Computed values

monoclinic TlRh5S8 (thallium rhodium sulfide) (space group No. 12) was studied in r²SCAN, where its formation energy equals -0.57 eV/atom.
Within r²SCAN, tetragonal Ag2BeSiS4 (space group No. 82) is found to have a formation energy of -0.66 eV/atom.
trigonal CaMgZn4Al4Ge4 (space group No. 156) was studied in r²SCAN, where its formation energy equals -0.20 eV/atom.
Within GGA-PBEsol, orthorhombic LaGe5 (lanthanum germanide) (space group No. 71) is found to have a formation energy of -0.36 eV/atom.
hexagonal ScHfN2 (scandium hafnium nitride) (space group No. 194) was studied in r²SCAN, where its formation energy equals -2.11 eV/atom.
Within r2SCAN+rVV10, trigonal Nb2PdTe6 (niobium palladium telluride) (space group No. 162) is found to have a formation energy of -0.34 eV/atom.
Within r²SCAN, cubic Zr2Co6B (zirconium cobalt boride) (space group No. 225) is found to have a formation energy of -0.25 eV/atom.
Within r²SCAN, trigonal Co4Cr2O9 (cobalt chromium oxide) (space group No. 165) is found to have a formation energy of -1.67 eV/atom.